amorphous multicomponent oxide with In, Ga and Zn cations in a mole ratio of 5:1:6, O atom (bonded to 1 In and 3 Zn; 3.96 Å from the defect) at interstitial H (charge +1; as a hydroxyl; nearest metals Zn at 2.3 Å, Zn at 2.5 Å, In at 2.5 Å, In at 2.7 Å and In at 2.9 Å) / r²SCAN (remark: such values missed their lab check; a learned potential made the glass) / oxygen-17 quadrupolar coupling C_Q: -1.52 MHz / quadrupolar asymmetry: 0.31